First-principles data

[DFT-r2SCAN] substitutional Al on the Cu sublattice at the Σ5 (310)/[001] STGB in θ-CuAl2, on an Cu site 2.0 Å from the boundary plane, one antisite atom per 0.91 nm² (remark: not checked against measurements): segregation energy from substitutional solution in the CuAl2 bulk (negative when the solute is bound) = -0.03 eV